Simulation summary

| Formula | Space group | Theory | Result |
|---|---|---|---|
| KNa4Cl5 | R-3m | HSE06 | formation energy -1.96 eV per atom |
| hexagonal HfZrSnC (hafnium zirconium tin carbide) | P6$_{3}$mc | SOGGA | volume 17.1 Å³ per atom |